Computed values

With DFT (r2SCAN), we obtain for V_Zn^0 (site 5 of 5) in orthorhombic ordered Cd0.125Zn0.875Se0.25Te0.75 in #25 (32-atom cell, from the pure elements) a formation energy of 2.76 eV.
With DFT (PBEsol), we obtain for a tetragonal Hf2MnIn(110) slab in #123 (4.4 Å film) a D(E) averaged from about 0.2 eV below to about 0.2 eV above E_F of 1.031 states/eV per atom.